DFT results

We ran r2SCAN on Ag2PbSe3 (space group Cc, no. 9) and found that its magnetic moment is 0.00 μB per atom.

When Ba4NiSe3 (space group I4/mmm) is calculated with r2SCAN+rVV10, the magnetic moment is 0.00 μB per atom.